Computed values

Calculations on Ir on Si's site in 3C-SiC [F-43m] (3C polytype, charge 0, spin 1/2, about Cs symmetry, nucleus: C with 3 Si at 1.87 to 1.91 Å and 1 Ir at 2.00 Å, 2.0 Å from the atom with the most spin) with HSE06 (remark: probably depends on the cell's size) yield a carbon-13 contact hyperfine coupling of 0.97 MHz, a dipolar ¹³C hyperfine coupling constant T (A∥ = a_iso + 2T) of 5.87 MHz, an integrated spin magnetization in the atom's Voronoi volume of 0.061 electrons, a s-orbital spin population in the atom's PAW sphere of 0.001 electrons and a p-orbital spin population in the atom's PAW sphere of 0.024 electrons. With HSE06, we obtain for Al on C's site next to B on C's site in C [Fd-3m] (charge -1, spin 1/2, about C3v symmetry, nucleus: C with 4 C at 1.52 to 1.55 Å, 2.28 Å from the atom with the most spin, mean of 3 alike) a carbon-13 contact hyperfine coupling of 39.2 MHz, a dipolar ¹³C hyperfine coupling constant T (A∥ = a_iso + 2T) of 4.69 MHz, an integrated spin magnetization in the atom's Voronoi volume of 0.040 electrons, a s-orbital spin population in the atom's PAW sphere of 0.006 electrons and a p-orbital spin population in the atom's PAW sphere of 0.021 electrons.